Calculated properties

Formula & Symmetry & Case & Functional & Remark & Result & measured \\
\hline
orthorhombic NiGe & Pnma & (100) surface, 5.4 Å film & DFT-PBEsol & doubtful: it includes the strain energy of another functional's geometry & surface energy 1.8 J/m2 & - \\
TaMoSe₄ & #187 & iron substitutional on tantalum, 1 in 4 & DFT (LDA) & doubtful & density of states within about 0.4 eV of the Fermi level 0.188 states/eV per atom & - \\
Hg5STe4 & Imm2 & - & Stillinger-Weber (force field) & - & lowest optical phonon at the zone centre (negative if imaginary) 33.32 cm⁻¹ & - \\
Ta & Im-3m & (110) surface, 13.9 Å film & DFT-PBE & - & work function 4.7 eV & work function 4.8 eV (bcc, single crystal, (110) face, thermionic emission) \\
antifluorite Na2Se & Fm-3m & (110) surface, 14.5 Å film & MS2 & doubtful: it includes the strain energy of another functional's geometry & surface energy 0.4 J/m2 & - \\
ZrSiO4 & I41/amd & - & DFT-PBE & - & calculated smallest direct gap 4.924 eV & - \\
chalcopyrite cadmium tin phosphide & - & - & HSE06@PBE & - & calculated band gap 1.1 eV & band gap 1.17 eV (chalcopyrite) \\
TaRuN & #129 & neutral ruthenium vacancy, 24-atom cell & DFT-PBE & - & density of states within about 0.4 eV of the Fermi level 0.585 states/eV per atom & - \\
HfSnSe₄ & #12 & - & PBE+D3(BJ) & - & hole mass (harmonic mean over directions) 0.351 m_e & - \\
PdAu₃(100) surface & #139 & 4.1 Å film & DFT-r2SCAN & - & density of states within about 0.2 eV of the Fermi level 0.441 states/eV per atom & - \\
Fe₆Co₃PdNi₂ & #65 & - & DFT-PBEsol & - & formation energy 0.0 eV/atom & - \\
Mg4SSe3 & R3m & Sb substituting for Se (site 1 of 3), 1 in 12 & DFT (LDA) & - & lattice constant a 4.106 Å; lattice constant c 40.98 Å; mean distance from the doped site to its 4 nearest neighbours 2.720 Å; change in volume per atom 1.713 % & - \\